The reaction Ti-O + NH3 → Ti-NH2 + H-O of one molecule with one Ti-O bond in amorphous TiO2 (at one 1.92 Å bond picked for a low transition state, with the attacked Ti bonded to 5 O, and the leaving O to 3 Ti at angles of 105° and 114° to the bond, with the molecule beside it, before it reacts) was studied in r²SCAN+rVV10 (remark: a learned potential made the glass; other bonds change too), where its interatomic distance from the attacked Ti center to the leaving-group O equals 1.93 angstrom, its internuclear distance r between the attacked titanium and the nitrogen of the attacking molecule equals 2.97 angstrom, its distance between the N of the molecule and the transferred H equals 1.02 angstrom and its O(leaving)–H(transferred) distance equals 1.92 angstrom.
The reaction Ti-O + H2O → Ti-OH + H-O of one molecule with one Ti-O bond in non-crystalline TiSi<sub>2</sub>O<sub>6</sub> (at one 1.79 Å bond picked as typical, with the attacked Ti bonded to 4 O, and the leaving O to 1 Si and 1 Ti at an angle of 165° to the bond, with the molecule beside it, before it reacts) was studied in r²SCAN+rVV10 (remark: a learned potential made the glass; other bonds change too), where its interatomic distance from the attacked Ti center to the leaving-group O equals 1.81 angstrom, its internuclear distance r between the attacked titanium and the oxygen of the attacking molecule equals 2.20 angstrom, its distance between the O of the molecule and the transferred H equals 0.98 angstrom and its O(leaving)–H(transferred) distance equals 2.70 angstrom.
Within r²SCAN+rVV10, the reaction Ti-O + H2O → Ti-OH + H-O of one molecule with one Ti-O bond in amorphous SrTiO3 (at one 1.78 Å bond picked as typical, with the attacked Ti bonded to 4 O, and the leaving O to 1 Ti and 3 Sr at angles of 99°, 108° and 133° to the bond, in the product) (remark: a learned potential made the glass; other bonds change too; the attacked bond doesn't fully break) is found to have an interatomic distance from the attacked Ti center to the leaving-group O of 2.01 angstrom, an internuclear distance r between the attacked titanium and the oxygen of the attacking molecule of 2.09 angstrom, a distance between the O of the molecule and the transferred H of 2.57 angstrom and an O(leaving)–H(transferred) distance of 1.03 angstrom.